We ran scalar-relativistic Hartree-Fock on the chlorine–scandium neutral-atom pair in isolation (head-on impact, CM-frame energies, lowest electronic state obtained) (remark: not checked against measurements) and found that its internuclear separation at closest approach for E = 1 eV is 1.763 Å, its internuclear separation at closest approach for E = 3 eV is 1.684 Å, its internuclear separation at closest approach for E = 10 eV is 1.511 Å, its internuclear separation at closest approach for E = 30 eV is 1.269 Å, its internuclear separation at closest approach for E = 100 eV is 0.957 Å and its internuclear separation at closest approach for E = 300 eV is 0.715 Å. When the vanadium–hafnium neutral-atom pair in isolation (head-on impact, CM-frame energies, lowest electronic state obtained) is calculated with scalar-relativistic MP2 (remark: not checked against measurements; lacks spin-orbit coupling, which matters here; far from CCSD(T), as second order isn't enough), the internuclear separation at closest approach for E = 10 eV is 1.393 Å and the internuclear separation at closest approach for E = 30 eV is 1.244 Å. We ran scalar-relativistic ωB97M-V on an isolated pair of neutral Ne and Y atoms (lowest electronic state found, head-on collision, by centre-of-mass energy) (remark: not checked against measurements) and found that its internuclear separation at closest approach for E = 1000 eV is 0.4646 Å and its internuclear separation at closest approach for E = 3000 eV is 0.3032 Å. We ran scalar-relativistic r2SCAN on the titanium–indium neutral-atom pair in isolation (head-on impact, CM-frame energies, lowest electronic state obtained) (remark: not checked against measurements) and found that its internuclear separation at closest approach for E = 300 eV is 0.836 Å, its internuclear separation at closest approach for E = 1000 eV is 0.605 Å and its internuclear separation at closest approach for E = 3000 eV is 0.4178 Å. When the sodium–lutetium neutral-atom pair in isolation (head-on impact, CM-frame energies, lowest electronic state obtained) is calculated with scalar-relativistic ωB97M-V (remark: not checked against measurements), the internuclear separation at closest approach for E = 1 eV is 2.427 Å, the internuclear separation at closest approach for E = 3 eV is 2.014 Å, the internuclear separation at closest approach for E = 10 eV is 1.603 Å, the internuclear separation at closest approach for E = 30 eV is 1.291 Å, the internuclear separation at closest approach for E = 100 eV is 0.977 Å and the internuclear separation at closest approach for E = 300 eV is 0.732 Å. When the calcium–iridium neutral-atom pair in isolation (head-on impact, CM-frame energies, lowest electronic state obtained) is calculated with scalar-relativistic MP2 (remark: not checked against measurements; lacks spin-orbit coupling, which matters here; far from CCSD(T), as second order isn't enough), the internuclear separation at closest approach for E = 1 eV is 1.689 Å, the internuclear separation at closest approach for E = 3 eV is 1.619 Å and the internuclear separation at closest approach for E = 10 eV is 1.481 Å. We ran scalar-relativistic PBE0 on the rhodium–tellurium neutral-atom pair in isolation (head-on impact, CM-frame energies, lowest electronic state obtained) (remark: not checked against measurements) and found that its internuclear separation at closest approach for E = 1 eV is 1.908 Å, its internuclear separation at closest approach for E = 3 eV is 1.835 Å, its internuclear separation at closest approach for E = 10 eV is 1.679 Å, its internuclear separation at closest approach for E = 30 eV is 1.478 Å, its internuclear separation at closest approach for E = 100 eV is 1.220 Å and its internuclear separation at closest approach for E = 300 eV is 0.969 Å. When the iron–cobalt neutral-atom pair in isolation (head-on impact, CM-frame energies, lowest electronic state obtained) is calculated with scalar-relativistic PBE0 (remark: not checked against measurements), the internuclear separation at closest approach for E = 1 eV is 1.684 Å, the internuclear separation at closest approach for E = 3 eV is 1.557 Å, the internuclear separation at closest approach for E = 10 eV is 1.344 Å, the internuclear separation at closest approach for E = 30 eV is 1.127 Å, the internuclear separation at closest approach for E = 100 eV is 0.907 Å and the internuclear separation at closest approach for E = 300 eV is 0.707 Å. We ran scalar-relativistic PBE0 on the lutetium–hafnium neutral-atom pair in isolation (head-on impact, CM-frame energies, lowest electronic state obtained) (remark: not checked against measurements; lacks spin-orbit coupling, which matters here) and found that its internuclear separation at closest approach for E = 1 eV is 2.057 Å, its internuclear separation at closest approach for E = 3 eV is 1.918 Å, its internuclear separation at closest approach for E = 10 eV is 1.694 Å, its internuclear separation at closest approach for E = 30 eV is 1.458 Å and its internuclear separation at closest approach for E = 100 eV is 1.193 Å. When an isolated pair of neutral V and La atoms (lowest electronic state found, head-on collision, by centre-of-mass energy) is calculated with scalar-relativistic Hartree-Fock (remark: not checked against measurements), the internuclear separation at closest approach for E = 3000 eV is 0.439 Å. When the rubidium–lead neutral-atom pair in isolation (head-on impact, CM-frame energies, lowest electronic state obtained) is calculated with scalar-relativistic MP2 (remark: not checked against measurements; lacks spin-orbit coupling, which matters here), the internuclear separation at closest approach for E = 1 eV is 2.462 Å, the internuclear separation at closest approach for E = 3 eV is 2.257 Å, the internuclear separation at closest approach for E = 10 eV is 1.916 Å, the internuclear separation at closest approach for E = 30 eV is 1.594 Å and the internuclear separation at closest approach for E = 100 eV is 1.256 Å. When the neon–indium neutral-atom pair in isolation (head-on impact, CM-frame energies, lowest electronic state obtained) is calculated with scalar-relativistic LDA (remark: not checked against measurements), the internuclear separation at closest approach for E = 1000 eV is 0.4944 Å and the internuclear separation at closest approach for E = 3000 eV is 0.3253 Å.